Relaxed structures from a DFT study of the C vacancy at the Si core of the basal 90° Shockley partial in SiC (P63mc)

They can include metastable forms and reference structures, such as a clean host or a free molecule. Learned potentials proposed many of the starting structures, and made any amorphous part.

The defect in the dipole's cell (C447Si448, charge -2), relaxed in r2SCAN:
895
Lattice="19.5304 -20.1947 -1.4829 17.7455 20.1947 1.5496 0 0 12.3107" pbc="T T T"
C 7.012 -2.981 -0.082
Si 5.333 -2.255 -0.092
C 19.098 -17.971 0.022
Si 20.894 -17.347 0.002
C 20.981 -15.453 0.014
C 15.681 -15.429 0.04
Si 17.453 -14.806 0.03
Si 22.773 -14.827 0.01
C 17.496 -12.91 0.034
C 22.814 -12.923 0.026
Si 15.731 -12.282 0.039
Si 21.04 -12.286 0.029
Si 26.388 -12.313 0.042
C 10.428 -10.421 0.033
C 15.735 -10.399 0.043
C 21.052 -10.392 0.036
C 26.399 -10.399 0.043
Si 13.961 -9.784 0.044
Si 19.272 -9.759 0.041
Si 24.62 -9.744 0.038
C 8.648 -7.954 0.004
C 19.251 -7.863 0.048
C 24.618 -7.833 0.039
Si 10.421 -7.362 0.038
Si 21.026 -7.226 0.044
Si 26.403 -7.17 0.039
C 20.97 -5.337 0.044
C 26.395 -5.263 0.034
Si 6.935 -4.855 -0.031
Si 22.745 -4.685 0.034
C 22.625 -2.795 0.019
Si 20.807 -2.182 0.037
Si 26.379 -1.958 0.021
C 20.579 -0.299 0.024
C 13.941 -7.903 0.052
C 29.974 -7.83 0.055
Si 15.697 -7.26 0.055
C 10.413 -5.511 0.059
C 15.646 -5.376 0.068
C 31.813 -5.317 0.059
Si 12.14 -4.822 0.076
Si 17.396 -4.727 0.06
Si 28.201 -4.582 0.055
C 12.084 -2.935 0.117
C 17.279 -2.834 0.066
C 33.735 -2.81 0.054
C 28.252 -2.669 0.068
Si 10.321 -2.41 0.15
Si 15.486 -2.22 0.092
Si 31.957 -2.147 0.072
C 15.256 -0.334 0.114
C 32.22 -0.262 0.126
Si 24.107 0.488 0.084
Si 13.431 0.277 0.174
Si 28.64 0.514 0.156
C 9.898 -0.577 0.447
C 8.309 -0.561 1.103
Si 26.341 0.29 1.057
Si 7.891 -2.393 1.443
C 2.931 -0.319 1.448
Si 4.757 0.292 1.386
C 4.937 2.182 1.447
Si 6.776 2.767 1.445
C 23.655 -15.473 1.544
Si 7.768 -7.354 1.537
C 7.78 -5.497 1.522
C 4.438 -2.876 1.46
C 25.345 -2.771 1.528
Si 2.712 -2.214 1.475
Si 23.505 -2.149 1.547
C 23.167 -0.274 1.533
C 26.418 2.326 1.534
C 6.819 4.675 1.497
Si 10.429 10.44 1.542
Si 21.089 10.396 1.548
C 15.8 12.31 1.543
C 21.1 12.284 1.537
Si 17.583 12.933 1.538
Si 22.872 12.885 1.536
Si 12.239 12.978 1.542
C 17.644 14.825 1.528
C 22.909 14.763 1.517
Si 14.094 15.488 1.537
Si 19.434 15.452 1.517
C 19.555 17.349 1.494
Si 17.808 17.995 1.512
Si 18.232 -17.337 1.564
C 18.323 -15.443 1.566
Si 14.822 -14.784 1.58
Si 20.104 -14.814 1.557
C 14.854 -12.898 1.579
C 20.149 -12.915 1.566
C 25.487 -12.947 1.575
Si 13.086 -12.281 1.579
Si 18.38 -12.285 1.572
Si 23.711 -12.294 1.568
C 13.087 -10.41 1.58
C 18.388 -10.395 1.579
C 23.725 -10.391 1.575
Si 11.312 -9.813 1.573
Si 16.612 -9.767 1.583
Si 21.941 -9.754 1.576
Si 27.291 -9.745 1.584
C 11.302 -7.948 1.578
C 16.589 -7.876 1.591
C 21.926 -7.854 1.581
C 27.297 -7.824 1.581
Si 13.054 -7.301 1.591
Si 18.354 -7.242 1.589
Si 23.707 -7.207 1.576
Si 29.08 -7.171 1.595
C 13.02 -5.426 1.611
C 18.296 -5.354 1.595
C 23.662 -5.32 1.571
C 29.097 -5.253 1.602
Si 9.543 -4.921 1.599
Si 14.755 -4.753 1.611
Si 20.059 -4.71 1.584
Si 30.918 -4.654 1.599
Si 25.446 -4.638 1.557
C 14.653 -2.86 1.632
C 19.936 -2.818 1.579
C 30.998 -2.754 1.613
Si 18.132 -2.2 1.601
Si 34.663 -2.184 1.591
Si 29.188 -2.051 1.626
C 17.92 -0.314 1.602
C 34.873 -0.292 1.605
Si 16.111 0.308 1.639
Si 21.405 0.339 1.564
Si 36.673 0.331 1.573
C 10.509 2.083 1.641
C 15.937 2.202 1.616
C 21.237 2.235 1.572
C 31.563 2.272 1.613
Si 12.305 2.768 1.631
Si 17.703 2.836 1.592
Si 22.974 2.901 1.56
Si 33.337 2.873 1.595
Si 28.126 2.967 1.6
C 12.236 4.671 1.59
C 17.613 4.727 1.575
C 22.911 4.781 1.564
C 28.17 4.843 1.593
Si 8.626 5.287 1.557
Si 14.021 5.331 1.583
Si 19.381 5.365 1.566
Si 24.668 5.419 1.554
Si 29.933 5.431 1.594
C 8.636 7.217 1.551
C 13.991 7.238 1.566
C 19.338 7.26 1.559
C 24.642 7.297 1.562
C 29.95 7.31 1.591
Si 12.204 7.865 1.563
Si 17.559 7.88 1.56
Si 22.871 7.89 1.558
Si 28.177 7.91 1.585
C 12.207 9.776 1.55
C 17.549 9.772 1.551
C 22.856 9.766 1.552
Si 15.775 10.408 1.551
Si 26.397 10.374 1.563
C 9.559 -3.09 1.661
Si 12.87 -2.262 1.663
C 12.579 -0.378 1.743
C 29.494 -0.176 1.73
Si 31.327 0.387 1.653
Si 10.708 0.184 1.883
Si 7.491 0.206 2.753
C 5.619 -0.361 2.894
C 25.746 -0.247 2.892
Si 6.935 -4.855 3.047
C 7.012 -2.981 2.995
Si 5.333 -2.255 2.986
Si 26.184 -2.073 3.049
Si 2.068 0.32 2.998
Si 24.009 0.36 3.048
C 7.684 2.104 2.972
C 2.239 2.212 3.016
Si 4.052 2.825 2.996
Si 25.573 2.94 3.048
Si 5.928 5.332 3.038
Si 22.07 15.421 3.049
C 19.099 -17.971 3.097
Si 20.895 -17.347 3.078
C 20.981 -15.452 3.091
C 15.685 -15.426 3.118
Si 17.456 -14.805 3.108
Si 22.773 -14.827 3.087
C 17.498 -12.909 3.112
C 22.814 -12.923 3.104
Si 15.733 -12.28 3.116
Si 21.04 -12.287 3.106
Si 26.388 -12.313 3.12
C 10.428 -10.42 3.11
C 15.736 -10.398 3.121
C 21.051 -10.393 3.115
C 26.399 -10.399 3.121
Si 13.962 -9.783 3.121
Si 19.272 -9.76 3.119
Si 24.619 -9.745 3.116
C 8.648 -7.954 3.082
C 13.941 -7.902 3.129
C 19.25 -7.864 3.126
C 24.615 -7.834 3.116
C 29.975 -7.832 3.135
Si 10.421 -7.361 3.115
Si 15.697 -7.26 3.132
Si 21.024 -7.228 3.12
Si 26.4 -7.174 3.116
C 10.413 -5.51 3.136
C 15.646 -5.375 3.145
C 20.969 -5.338 3.122
C 26.384 -5.264 3.109
C 31.814 -5.318 3.136
Si 17.396 -4.726 3.138
Si 22.744 -4.688 3.107
Si 28.175 -4.571 3.132
C 17.279 -2.834 3.144
C 22.619 -2.796 3.095
C 33.734 -2.809 3.132
C 28.161 -2.609 3.149
Si 20.798 -2.182 3.115
Si 31.956 -2.148 3.148
C 20.556 -0.301 3.111
Si 18.766 0.323 3.139
Si 34.005 0.347 3.142
C 18.598 2.217 3.132
C 34.193 2.237 3.132
C 23.849 2.263 3.084
Si 9.544 2.691 3.135
Si 20.354 2.852 3.112
C 9.527 4.625 3.113
C 14.935 4.709 3.125
C 20.271 4.742 3.106
C 25.537 4.823 3.094
C 30.805 4.811 3.137
Si 11.32 5.296 3.122
Si 16.711 5.353 3.114
Si 22.029 5.388 3.101
Si 27.294 5.446 3.122
C 11.31 7.218 3.103
C 16.67 7.252 3.101
C 21.992 7.275 3.099
C 27.293 7.317 3.122
Si 9.53 7.866 3.09
Si 14.885 7.872 3.102
Si 20.219 7.885 3.097
Si 25.519 7.902 3.104
C 9.537 9.785 3.081
C 14.882 9.772 3.091
C 20.206 9.77 3.089
C 25.511 9.769 3.101
Si 13.104 10.417 3.088
Si 18.437 10.404 3.088
Si 23.739 10.382 3.091
C 13.127 12.327 3.082
C 18.457 12.3 3.078
C 23.74 12.258 3.078
Si 14.918 12.947 3.08
Si 20.234 12.918 3.073
C 14.975 14.842 3.075
C 20.289 14.807 3.058
Si 16.775 15.467 3.066
C 16.894 17.364 3.056
Si 12.141 -4.821 3.154
C 12.085 -2.935 3.195
Si 10.322 -2.41 3.228
Si 15.486 -2.219 3.17
C 15.256 -0.334 3.192
C 32.197 -0.26 3.181
C 13.245 2.17 3.18
C 28.995 2.386 3.164
Si 15.021 2.817 3.154
Si 30.745 2.932 3.152
Si 13.431 0.277 3.252
Si 28.775 0.538 3.356
C 9.898 -0.577 3.525
C 8.31 -0.561 4.18
Si 26.591 0.533 4.332
C 4.438 -2.876 4.537
Si 7.891 -2.393 4.52
C 2.93 -0.319 4.524
Si 4.756 0.292 4.463
C 4.936 2.183 4.525
Si 6.776 2.767 4.522
Si 18.239 -17.334 4.642
C 23.655 -15.472 4.621
C 18.327 -15.442 4.644
Si 20.107 -14.813 4.635
C 20.15 -12.914 4.644
Si 23.711 -12.294 4.646
Si 7.768 -7.354 4.615
C 7.78 -5.496 4.599
Si 25.447 -4.644 4.64
C 25.345 -2.757 4.617
Si 2.712 -2.214 4.552
Si 23.487 -2.153 4.63
C 23.186 -0.279 4.605
Si 21.407 0.338 4.641
Si 36.673 0.332 4.644
C 21.241 2.232 4.648
C 26.419 2.384 4.602
Si 22.987 2.874 4.626
C 6.819 4.675 4.574
C 22.915 4.764 4.636
Si 8.626 5.287 4.635
Si 19.379 5.365 4.644
Si 24.664 5.421 4.632
C 8.635 7.217 4.629
C 13.991 7.238 4.644
C 19.337 7.26 4.637
C 24.64 7.299 4.642
Si 12.204 7.864 4.64
Si 17.559 7.879 4.638
Si 22.87 7.893 4.637
C 12.207 9.775 4.628
C 17.549 9.771 4.629
C 22.856 9.768 4.631
Si 10.429 10.438 4.621
Si 15.775 10.408 4.628
Si 21.089 10.396 4.626
Si 26.397 10.374 4.641
C 15.8 12.309 4.62
C 21.1 12.284 4.614
Si 17.583 12.933 4.615
Si 22.872 12.885 4.613
Si 12.24 12.977 4.619
C 17.645 14.825 4.605
C 22.909 14.763 4.595
Si 14.095 15.488 4.614
Si 19.434 15.452 4.594
C 19.555 17.349 4.571
Si 17.808 17.995 4.589
C 18.005 19.891 4.584
Si 14.828 -14.78 4.658
C 14.856 -12.895 4.656
C 25.487 -12.947 4.653
Si 13.088 -12.277 4.657
Si 18.381 -12.284 4.65
C 13.088 -10.407 4.658
C 18.388 -10.394 4.657
C 23.725 -10.39 4.653
Si 11.312 -9.812 4.651
Si 16.613 -9.766 4.661
Si 21.942 -9.753 4.654
Si 27.291 -9.745 4.662
C 11.302 -7.948 4.655
C 16.589 -7.875 4.669
C 21.927 -7.852 4.659
C 27.296 -7.823 4.659
Si 13.054 -7.301 4.669
Si 18.354 -7.241 4.666
Si 23.708 -7.206 4.654
Si 29.079 -7.168 4.669
C 13.02 -5.426 4.689
C 18.296 -5.354 4.673
C 23.664 -5.313 4.651
C 29.094 -5.239 4.672
Si 9.543 -4.921 4.677
Si 14.755 -4.753 4.689
Si 20.059 -4.711 4.663
Si 30.921 -4.658 4.675
C 9.559 -3.09 4.739
C 14.654 -2.859 4.711
C 19.935 -2.819 4.661
C 30.998 -2.761 4.685
Si 12.871 -2.262 4.742
Si 18.131 -2.2 4.681
Si 34.665 -2.185 4.666
Si 29.197 -2.05 4.709
C 17.915 -0.315 4.687
C 34.871 -0.291 4.672
Si 16.109 0.308 4.72
Si 31.39 0.382 4.749
C 10.509 2.083 4.72
C 15.936 2.202 4.695
C 31.58 2.272 4.694
Si 12.305 2.768 4.709
Si 17.701 2.837 4.672
Si 33.348 2.877 4.675
Si 28.155 3.006 4.683
C 12.236 4.671 4.668
C 17.612 4.727 4.654
C 28.173 4.863 4.674
Si 14.021 5.33 4.661
Si 29.94 5.442 4.674
C 29.952 7.316 4.669
Si 28.176 7.912 4.661
C 12.58 -0.378 4.822
C 29.607 -0.195 4.855
Si 10.708 0.184 4.961
Si 7.491 0.206 5.831
C 5.619 -0.361 5.971
C 25.845 -0.218 5.963
C 7.684 2.104 6.05
Si 6.935 -4.855 6.124
C 7.012 -2.98 6.073
Si 5.333 -2.255 6.063
Si 26.22 -2.068 6.138
Si 2.068 0.32 6.075
Si 24.052 0.365 6.108
C 2.238 2.212 6.093
Si 4.052 2.825 6.074
Si 25.573 2.958 6.146
Si 5.928 5.333 6.116
C 20.29 14.808 6.135
Si 22.07 15.421 6.126
Si 16.776 15.466 6.143
C 16.896 17.364 6.133
C 19.102 -17.97 6.177
Si 20.897 -17.346 6.157
C 20.982 -15.452 6.17
C 15.691 -15.423 6.195
Si 17.46 -14.802 6.186
Si 22.774 -14.827 6.165
C 17.5 -12.907 6.189
C 22.814 -12.922 6.182
Si 15.735 -12.277 6.194
Si 21.04 -12.286 6.185
Si 26.388 -12.312 6.198
C 10.428 -10.418 6.188
C 15.736 -10.396 6.199
C 21.052 -10.391 6.193
C 26.398 -10.398 6.199
Si 13.962 -9.782 6.199
Si 19.272 -9.759 6.197
Si 24.619 -9.744 6.194
C 8.648 -7.953 6.159
C 13.942 -7.901 6.207
C 19.251 -7.863 6.204
C 24.616 -7.83 6.195
C 29.974 -7.828 6.21
Si 10.421 -7.361 6.193
Si 15.698 -7.26 6.21
Si 21.025 -7.227 6.199
Si 26.401 -7.172 6.195
C 10.413 -5.51 6.214
C 15.647 -5.375 6.224
C 20.97 -5.338 6.201
C 26.386 -5.26 6.188
C 31.816 -5.32 6.212
Si 12.14 -4.821 6.231
Si 17.397 -4.726 6.217
Si 22.743 -4.687 6.191
Si 28.181 -4.571 6.212
C 17.281 -2.834 6.225
C 22.621 -2.798 6.18
C 33.74 -2.813 6.208
C 28.174 -2.604 6.228
Si 15.487 -2.219 6.249
Si 20.8 -2.184 6.196
Si 31.966 -2.149 6.226
C 20.568 -0.302 6.192
Si 18.773 0.322 6.218
Si 34.033 0.347 6.224
C 18.602 2.216 6.209
C 34.206 2.239 6.21
C 23.863 2.261 6.16
C 29.005 2.394 6.239
Si 9.544 2.691 6.212
Si 15.021 2.817 6.233
Si 20.359 2.85 6.189
Si 30.76 2.937 6.23
C 9.527 4.625 6.191
C 14.934 4.709 6.203
C 20.273 4.74 6.182
C 25.543 4.828 6.172
C 30.811 4.816 6.214
Si 11.32 5.296 6.2
Si 16.71 5.352 6.192
Si 22.032 5.38 6.175
Si 27.298 5.459 6.204
C 11.31 7.218 6.181
C 16.67 7.252 6.179
C 21.994 7.269 6.174
C 27.293 7.325 6.2
Si 9.53 7.866 6.168
Si 14.885 7.872 6.18
Si 20.22 7.883 6.174
Si 25.518 7.906 6.183
C 9.536 9.785 6.159
C 14.882 9.771 6.169
C 20.207 9.768 6.166
C 25.51 9.771 6.179
Si 13.104 10.417 6.166
Si 18.438 10.404 6.166
Si 23.739 10.384 6.168
C 13.128 12.327 6.159
C 18.457 12.3 6.155
C 23.739 12.259 6.156
Si 14.918 12.946 6.157
Si 20.234 12.918 6.151
C 14.977 14.841 6.151
C 12.085 -2.935 6.272
Si 10.321 -2.41 6.305
C 15.258 -0.334 6.274
C 32.248 -0.264 6.266
Si 13.432 0.277 6.332
C 13.245 2.169 6.259
Si 28.828 0.54 6.445
C 9.898 -0.577 6.603
C 8.309 -0.561 7.258
Si 4.755 0.292 7.541
Si 26.635 0.534 7.476
C 4.437 -2.876 7.615
Si 7.891 -2.393 7.598
Si 2.712 -2.214 7.63
C 2.929 -0.318 7.602
C 4.936 2.183 7.602
Si 6.776 2.767 7.6
C 19.555 17.349 7.649
Si 18.239 -17.334 7.722
C 23.655 -15.472 7.699
C 18.328 -15.441 7.723
Si 14.833 -14.775 7.735
Si 20.107 -14.813 7.713
C 14.859 -12.891 7.734
C 20.151 -12.913 7.722
C 25.487 -12.946 7.731
Si 13.089 -12.278 7.736
Si 18.381 -12.283 7.729
Si 23.711 -12.293 7.724
C 13.088 -10.407 7.736
C 18.388 -10.394 7.735
C 23.725 -10.389 7.731
Si 11.312 -9.812 7.73
Si 16.613 -9.766 7.739
Si 21.943 -9.751 7.732
Si 27.29 -9.742 7.74
C 11.302 -7.947 7.733
C 16.589 -7.875 7.748
C 21.929 -7.849 7.737
C 27.296 -7.818 7.738
Si 7.767 -7.354 7.692
Si 13.054 -7.301 7.747
Si 18.355 -7.241 7.745
Si 23.71 -7.201 7.735
Si 29.08 -7.167 7.747
C 7.78 -5.496 7.677
C 23.668 -5.307 7.732
C 29.097 -5.239 7.749
Si 20.062 -4.709 7.743
Si 25.452 -4.635 7.721
C 19.943 -2.817 7.744
C 25.359 -2.747 7.69
Si 34.67 -2.185 7.745
Si 23.503 -2.148 7.713
C 23.226 -0.273 7.676
Si 21.435 0.338 7.716
Si 36.68 0.332 7.726
C 21.249 2.231 7.723
C 26.433 2.387 7.68
Si 17.705 2.836 7.75
Si 22.993 2.872 7.706
C 6.819 4.675 7.652
C 12.236 4.671 7.746
C 17.613 4.726 7.732
C 22.918 4.762 7.711
C 28.178 4.873 7.749
Si 8.626 5.287 7.713
Si 14.021 5.331 7.739
Si 19.381 5.364 7.722
Si 24.666 5.421 7.715
C 8.635 7.217 7.706
C 13.991 7.238 7.721
C 19.338 7.259 7.714
C 24.641 7.298 7.719
C 29.954 7.321 7.745
Si 12.204 7.865 7.718
Si 17.559 7.879 7.716
Si 22.87 7.892 7.712
Si 28.177 7.915 7.74
C 12.206 9.776 7.706
C 17.55 9.771 7.706
C 22.856 9.767 7.707
Si 10.428 10.44 7.698
Si 15.776 10.408 7.706
Si 21.089 10.396 7.704
Si 26.397 10.375 7.719
C 15.8 12.309 7.697
C 21.1 12.284 7.692
Si 17.583 12.932 7.693
Si 22.872 12.885 7.691
Si 12.241 12.976 7.696
C 17.645 14.825 7.682
C 22.909 14.763 7.672
Si 14.098 15.486 7.691
Si 19.434 15.452 7.671
Si 17.809 17.996 7.666
C 18.004 19.892 7.66
C 13.02 -5.426 7.766
C 18.299 -5.353 7.752
Si 9.543 -4.921 7.755
Si 14.755 -4.753 7.767
Si 30.926 -4.659 7.752
C 9.558 -3.09 7.816
C 14.653 -2.86 7.788
C 31.009 -2.763 7.761
Si 12.87 -2.262 7.819
Si 18.136 -2.2 7.762
Si 29.215 -2.046 7.791
C 17.929 -0.315 7.77
C 34.884 -0.292 7.757
Si 16.115 0.308 7.801
Si 31.43 0.383 7.822
C 10.509 2.083 7.797
C 15.938 2.201 7.773
C 31.594 2.277 7.769
Si 12.304 2.768 7.787
Si 33.358 2.88 7.752
Si 28.167 3.018 7.765
Si 29.946 5.447 7.752
C 12.578 -0.379 7.899
C 29.671 -0.198 7.91
Si 10.707 0.184 8.039
Si 7.49 0.206 8.909
C 5.618 -0.361 9.049
C 25.838 -0.227 9.015
Si 5.333 -2.255 9.141
C 7.684 2.104 9.127
Si 20.896 -17.347 9.235
C 20.982 -15.452 9.248
Si 22.773 -14.827 9.243
C 8.648 -7.954 9.237
Si 6.935 -4.855 9.202
C 7.012 -2.981 9.151
Si 26.227 -2.054 9.239
Si 2.068 0.32 9.155
Si 24.089 0.372 9.201
C 2.239 2.212 9.172
C 23.864 2.264 9.24
Si 4.052 2.826 9.152
Si 25.581 2.942 9.234
Si 5.928 5.333 9.193
Si 22.033 5.386 9.249
C 21.993 7.273 9.249
Si 9.529 7.867 9.245
C 9.536 9.786 9.236
C 14.882 9.771 9.247
C 20.206 9.769 9.244
Si 13.104 10.417 9.243
Si 18.438 10.404 9.243
Si 23.738 10.383 9.246
C 13.128 12.326 9.236
C 18.457 12.3 9.233
C 23.739 12.259 9.234
Si 14.919 12.945 9.235
Si 20.234 12.918 9.228
C 14.978 14.839 9.229
C 20.289 14.808 9.213
Si 22.07 15.421 9.204
Si 16.777 15.466 9.221
C 16.899 17.362 9.21
C 19.1 -17.971 9.257
C 15.688 -15.425 9.274
Si 17.457 -14.804 9.265
C 17.499 -12.908 9.267
C 22.814 -12.922 9.259
Si 15.734 -12.279 9.274
Si 21.04 -12.285 9.262
Si 26.388 -12.312 9.276
C 10.428 -10.419 9.265
C 15.736 -10.397 9.278
C 21.052 -10.391 9.27
C 26.399 -10.398 9.276
Si 13.961 -9.783 9.278
Si 19.273 -9.758 9.275
Si 24.62 -9.742 9.272
C 13.941 -7.902 9.285
C 19.253 -7.861 9.282
C 24.617 -7.828 9.273
C 29.976 -7.832 9.285
Si 10.421 -7.361 9.271
Si 15.697 -7.26 9.288
Si 21.028 -7.224 9.278
Si 26.402 -7.164 9.276
C 10.413 -5.51 9.292
C 15.646 -5.376 9.301
C 20.977 -5.333 9.28
C 31.818 -5.321 9.289
C 26.388 -5.247 9.27
Si 12.14 -4.822 9.309
Si 17.396 -4.727 9.293
Si 22.753 -4.676 9.277
Si 28.185 -4.566 9.29
C 17.279 -2.835 9.301
C 22.643 -2.78 9.27
C 33.745 -2.814 9.284
C 28.182 -2.605 9.3
Si 15.486 -2.22 9.326
Si 20.817 -2.181 9.279
Si 31.973 -2.148 9.305
C 15.256 -0.335 9.349
C 20.612 -0.297 9.28
Si 18.794 0.324 9.3
Si 34.036 0.346 9.307
C 13.245 2.17 9.336
C 18.608 2.216 9.286
C 34.206 2.239 9.291
C 29.033 2.421 9.305
Si 9.544 2.691 9.29
Si 15.021 2.817 9.31
Si 20.364 2.849 9.266
Si 30.773 2.95 9.306
C 9.527 4.625 9.269
C 14.935 4.709 9.28
C 20.275 4.74 9.259
C 25.545 4.822 9.25
C 30.82 4.827 9.29
Si 11.32 5.296 9.277
Si 16.711 5.353 9.269
Si 27.297 5.457 9.283
C 11.31 7.219 9.258
C 16.67 7.252 9.257
C 27.293 7.324 9.278
Si 14.885 7.872 9.258
Si 20.22 7.884 9.251
Si 25.519 7.906 9.26
C 25.51 9.772 9.256
C 12.084 -2.935 9.35
Si 10.321 -2.41 9.383
C 32.255 -0.264 9.351
Si 13.431 0.277 9.408
Si 28.869 0.561 9.444
C 9.897 -0.577 9.68
C 8.309 -0.561 10.335
Si 26.798 0.429 10.508
Si 4.756 0.292 10.619
C 4.437 -2.876 10.693
Si 7.891 -2.394 10.675
Si 2.712 -2.214 10.708
C 2.93 -0.319 10.681
C 4.936 2.183 10.68
C 26.429 2.329 10.75
Si 6.776 2.767 10.678
C 6.819 4.675 10.73
Si 19.434 15.452 10.75
C 19.555 17.349 10.727
Si 17.809 17.995 10.745
C 18.005 19.892 10.742
Si 18.234 -17.336 10.8
C 23.655 -15.473 10.777
C 18.325 -15.443 10.8
Si 14.82 -14.787 10.812
Si 20.105 -14.814 10.791
C 14.853 -12.899 10.811
C 20.15 -12.914 10.8
C 25.487 -12.947 10.808
Si 13.086 -12.281 10.813
Si 18.38 -12.284 10.806
Si 23.711 -12.293 10.801
C 13.087 -10.41 10.814
C 18.388 -10.394 10.813
C 23.725 -10.39 10.808
Si 11.312 -9.813 10.807
Si 16.613 -9.766 10.817
Si 21.943 -9.751 10.81
Si 27.291 -9.744 10.817
C 11.302 -7.948 10.811
C 16.589 -7.875 10.825
C 21.931 -7.849 10.814
C 27.298 -7.822 10.813
Si 7.767 -7.354 10.77
Si 13.054 -7.302 10.825
Si 18.354 -7.241 10.822
Si 23.713 -7.198 10.814
Si 29.082 -7.17 10.821
C 7.78 -5.497 10.755
C 13.02 -5.426 10.844
C 18.297 -5.354 10.828
C 23.675 -5.304 10.812
C 29.101 -5.252 10.82
Si 9.543 -4.921 10.832
Si 14.754 -4.754 10.844
Si 20.06 -4.709 10.819
Si 30.924 -4.656 10.827
Si 25.461 -4.609 10.815
C 19.939 -2.818 10.815
C 31.013 -2.761 10.831
C 25.38 -2.713 10.803
Si 18.134 -2.201 10.835
Si 34.666 -2.185 10.825
Si 23.542 -2.135 10.813
C 17.923 -0.316 10.837
C 34.878 -0.292 10.843
C 23.328 -0.249 10.811
Si 21.479 0.347 10.816
Si 36.676 0.332 10.808
C 15.938 2.202 10.849
C 21.252 2.236 10.802
C 31.585 2.275 10.849
Si 17.705 2.837 10.825
Si 22.987 2.895 10.782
Si 33.35 2.878 10.832
Si 28.152 2.999 10.83
C 12.236 4.671 10.823
C 17.614 4.727 10.808
C 22.916 4.778 10.783
C 28.172 4.862 10.824
Si 8.626 5.287 10.79
Si 14.021 5.331 10.816
Si 19.382 5.365 10.798
Si 24.67 5.421 10.791
Si 29.94 5.439 10.827
C 8.635 7.218 10.784
C 13.991 7.238 10.799
C 19.338 7.26 10.791
C 24.643 7.299 10.796
C 29.952 7.316 10.822
Si 12.204 7.864 10.796
Si 17.559 7.879 10.793
Si 22.871 7.891 10.79
Si 28.177 7.912 10.818
C 12.207 9.775 10.783
C 17.55 9.771 10.784
C 22.856 9.767 10.785
Si 10.43 10.439 10.775
Si 15.776 10.408 10.784
Si 21.089 10.396 10.781
Si 26.397 10.375 10.796
C 15.8 12.309 10.775
C 21.099 12.284 10.77
Si 17.583 12.932 10.771
Si 22.872 12.885 10.769
Si 12.242 12.975 10.774
C 17.645 14.825 10.761
C 22.909 14.763 10.75
Si 14.099 15.486 10.769
C 9.558 -3.09 10.894
C 14.652 -2.86 10.865
Si 12.87 -2.262 10.896
Si 29.211 -2.042 10.862
Si 16.113 0.308 10.873
Si 31.4 0.382 10.899
C 10.509 2.083 10.875
Si 12.305 2.768 10.864
C 12.578 -0.379 10.976
C 29.639 -0.192 10.978
Si 10.707 0.184 11.116
Si 7.491 0.206 11.986
C 5.619 -0.361 12.127
Si 2.068 0.32 12.233
C 7.684 2.104 12.205
C 2.238 2.212 12.25
Si 4.052 2.825 12.23
C 23.83 2.342 12.328
Si 20.361 2.852 12.344
Si 25.589 2.934 12.315
C 9.527 4.625 12.346
C 20.274 4.742 12.336
C 25.549 4.82 12.323
Si 5.928 5.333 12.271
Si 16.711 5.353 12.346
Si 22.032 5.385 12.329
C 11.31 7.218 12.336
C 16.671 7.252 12.334
C 21.993 7.273 12.329
Si 9.53 7.867 12.323
Si 14.885 7.873 12.335
Si 20.22 7.884 12.329
Si 25.521 7.904 12.338
C 9.537 9.786 12.313
C 14.882 9.772 12.325
C 20.206 9.769 12.322
C 25.511 9.77 12.334
Si 13.104 10.418 12.322
Si 18.438 10.404 12.321
Si 23.739 10.382 12.324
C 13.127 12.327 12.315
C 18.457 12.3 12.311
C 23.739 12.258 12.311
Si 14.918 12.946 12.314
Si 20.234 12.918 12.306
C 14.976 14.84 12.308
C 20.289 14.808 12.291
Si 22.07 15.421 12.282
Si 16.776 15.466 12.299
C 16.897 17.363 12.289
Si 18.779 0.324 12.364
Si 34.015 0.346 12.389
C 13.245 2.17 12.413
C 18.604 2.217 12.362
C 34.198 2.237 12.37
C 28.978 2.371 12.38
Si 9.544 2.691 12.367
Si 15.021 2.817 12.386
Si 30.729 2.92 12.379
C 14.935 4.709 12.358
C 30.801 4.805 12.367
Si 11.32 5.296 12.355
Si 27.299 5.45 12.36
C 27.295 7.32 12.356
C 18.005 19.891 13.821
